Within r2SCAN, Ba$_3$SrHf$_2$Se$_8$ (barium strontium hafnium selenide) in #6 (remark: doubtful: the cell and its end members may not have kept one structure) is found to have an enthalpy of mixing ΔH$_{mix}$ from the P21/m end members Ba$_2$HfSe$_4$ and Sr$_2$HfSe$_4$ of 0.163 meV atom⁻¹.
Within LDA, a (10$\bar{1}$0)-oriented surface of U$_2$Co$_3$Si (uranium cobalt silicide) in #194 (8.7 Å thick film) (remark: doubtful: it includes the strain energy of another functional's geometry) is found to have an E$_{surf}$ of 2.70 J/m^2.
A thin film exposing the (11$\bar{2}$0) face of Ba-La-Pd-Ga compound BaLaPd$_2$Ga$_2$ (ca. 9 Å thick) was studied in WC, where its vacuum work function equals 2.55 eV.
Within WC, Ba$_2$Pd$_2$SeS$_3$ in #6 is found to have an enthalpy of formation of -1.34 eV per atom.
the Sr-Ca-Ni compound Sr$_5$Ca$_3$Ni$_4$ in #1 was studied in r2SCAN, where its volume per atom equals 33.9 Å3/atom.
Within MVS, the Sr-Rh-Ga compound SrRhGa in #129 is found to have an electronic DOS in a window of about ±0.2 eV centered on the Fermi energy of 0.224 states/eV per atom.
Within PBEsol, a (110)-oriented surface of W-Cr compound WCr in #221 (10.6 Å thick film) is found to have an E$_{surf}$ of 3.55 J/m^2.
Within HSE12s, the Pt-Ni-Al compound PtNi$_5$Al$_6$ in #123 is found to have an electronic DOS in a window of about ±0.4 eV centered on the Fermi energy of 0.281 states/eV per atom.
Ga3AlN2P2 in P1 was studied in HSE06, where its calculated electronic band gap equals 0.65 eV.
A neutral vacancy on the Zn sublattice (VZn) (next to 2 Mo and 8 Zn) in Mo-Zn-Al compound Mo$_2$Zn$_9$Al$_3$ in #164 (42-atom supercell, elemental reference states) was studied in r2SCAN+rVV10, where its E$_f$ equals 1.18 eV.
A (11$\bar{2}$0)-oriented surface of InGaF$_6$ (indium gallium fluoride) in #148 (7.8 Å thick film) was studied in PBEsol, where its E$_{surf}$ equals 0.70 J/m^2.
Within SCAN, Br on the Te site (BrTe) in NbMoSe$_2$Te$_2$ in #187 (sublattice concentration 1/8) (remark: doubtful: the cells may differ in a second way, such as a distortion that only some of them made, so their differences needn't come from the stated change) is found to have an electronic DOS in a window of about ±0.4 eV centered on the Fermi energy of 0.351 states/eV per atom.
A neutral La interstitial in LaRuNAs in P4/nmm (32-atom cell) was studied in r2SCAN, where its largest atomic shift in the host crystal equals 0.537 Å.
Fe on the Ni site (FeNi) in SrNiGe$_3$ (strontium nickel germanide) in #107 (sublattice concentration 1/5) was studied in HSE06, where its substitution energy E$_{sub}$ equals 2.34 eV.
A (001)-oriented surface of MgRh$_4$Se$_8$ (magnesium rhodium selenide) in #216 (10.4 Å thick film) was studied in HSE06, where its vacuum work function equals 5.86 eV.
A neutral vacancy on the Cu sublattice (VCu) (next to 11 Cu and 1 P) in Cu$_8$P (copper phosphide) in #139 (27 atoms/cell) was studied in HSE06, where its electronic DOS in a window of about ±0.4 eV centered on the Fermi energy equals 0.243 states/eV per atom.
Within HSE06, the (11-20) surface of Ca2Zn2SiGe in P-6m2 (4.2 Å film) is found to have a conduction band minimum below the vacuum level of 2.95 eV.
Within MS1, Pd$_3$NiSi$_4$ (palladium nickel silicide) in #6 is found to have an electronic DOS in a window of about ±0.4 eV centered on the Fermi energy of 0.284 states/eV per atom.
A (11$\bar{2}$0)-oriented surface of KBiSe$_2$ (potassium bismuth selenide) in #160 (4.2 Å thick film) was studied in PBEsol, where its conduction band minimum below the vacuum level equals 2.51 eV.
Within r2SCAN+rVV10, a (110)-oriented surface of Co-Pt-Zn compound Co$_4$Pt$_5$Zn in #123 (7.6 Å thick film) is found to have an electronic DOS in a window of about ±0.2 eV centered on the Fermi energy of 0.737 states/eV per atom, a spin polarization near E$_F$ of -46.16 % and a highest spin magnetic moment among all atomic sites of 2.269 μ_B.
Within r2SCAN+rVV10, a (11$\bar{2}$0)-oriented surface of Co-Au-Cu-Sn compound CoAu$_2$CuSn$_4$ in #156 (6.2 Å thick film) (remark: doubtful: it includes the strain energy of another functional's geometry) is found to have an E$_{surf}$ of 1.17 J/m^2.
A (110)-oriented surface of Fe-Ir-Co compound FeIrCo$_4$ in #47 (6.2 Å thick film) was studied in PBEsol+DMFT (remark: not the ground state), where its largest long-lived d-shell local moment in the paramagnetic state equals 2.347 μ_B and its maximum instantaneous local moment of a d shell equals 2.678 μ_B.
a La$_6$SbTe$_3$S$_2$(010) slab in #12 (13.0 Å thick film) was studied in PET-OMat-S (machine-learned potential), where its E$_{surf}$ equals 0.75 J/m^2.
Within r2SCAN+rVV10, Cu substituting for Mn in MgMnC2O6 in R-3 (1 in 4) (remark: doubtful: the moment doesn't fit the electron count, so bands are partly filled on this k-mesh) is found to have a calculated largest spacing between adjacent energy levels near the Fermi level of 3.418 eV and a calculated HOMO-LUMO gap of 0.000 eV.
A (010)-oriented surface of NbCuTe$_2$ (niobium copper telluride) in #11 (5.7 Å thick film) was studied in SevenNet-0 (machine-learned potential), where its E$_{surf}$ equals 0.38 J/m^2.
The (010) surface of FeSeS in P21/c (5.5 Å film) was studied in r2SCAN, where its E$_{surf}$ equals 1.19 J/m^2.
Within r2SCAN, Mg substituting for Bi in CaBi2O4 in C2/m (1 in 8) is found to have a substitution energy E$_{sub}$ of -0.88 eV.
Ta$_3$TiV$_2$C$_6$ (tantalum titanium vanadium carbide) in #156 was studied in r2SCAN, where its lattice parameter a equals 3.080 Å and its cell length c equals 14.97 Å.
Within HSE06, neutral In on the Pd site (InPd) (site 4 of 5) in Pd$_{14}$InSb (palladium indium antimonide) in #123 (32-atom supercell, elemental reference states) (remark: doubtful: it includes the strain energy of another functional's geometry) is found to have an E$_f$ of -2.56 eV.
Within HSE06, Ga on the Al site (GaAl) in InAlTe$_3$ (indium aluminum telluride) in #160 (sublattice concentration 1/7) is found to have an electronic DOS in a window of about ±0.4 eV centered on the Fermi energy of 0.028 states/eV per atom.
a barium disilicide(010) slab in #12 (10.4 Å thick film) was studied in PBEsol, where its electronic DOS in a window of about ±0.2 eV centered on the Fermi energy equals 0.352 states/eV per atom.
ZrTi$_5$C$_6$ (zirconium titanium carbide) in #164 was studied in AM05, where its electronic DOS in a window of about ±0.4 eV centered on the Fermi energy equals 0.169 states/eV per atom.